Calculated properties

monoclinic HfO₂, Hf-site La complexed with Hf-site W, charge -1, spin 1, about C1 symmetry, nucleus: O with 1 W at 2.00 Å, 1 Hf at 2.03 Å and 1 La at 2.41 Å, 2.0 Å from the atom with the most spin; DD-PBE0 on HSE06 geometries; ¹⁷O hyperfine coupling (A_xx + A_yy + A_zz)/3 0.21 MHz; ¹⁷O anisotropic hfi parameter (A∥ − a)/2 -2.60 MHz; nuclear quadrupole coupling constant of ¹⁷O -3.04 MHz; ∫(ρ↑ − ρ↓) dV over the atom's Voronoi cell 0.066 electrons
α-Al₂O₃ (R3̄c, #167), Al-site Ru, charge -2, spin 1/2, about C1 symmetry, nucleus: O with 3 Al at 1.75 to 1.86 Å and 1 Ru at 2.23 Å, 2.23 Å from the atom with the most spin; HSE06 (remark: this charge is never the stable one); ¹⁷O hyperfine coupling (A_xx + A_yy + A_zz)/3 -75.3 MHz; ¹⁷O anisotropic hfi parameter (A∥ − a)/2 -9.34 MHz; nuclear quadrupole coupling constant of ¹⁷O 2.43 MHz; EFG asymmetry parameter η 0.64; ∫(ρ↑ − ρ↓) dV over the atom's Voronoi cell 0.064 electrons; local s-channel spin population (PAW-sphere projection) 0.008 electrons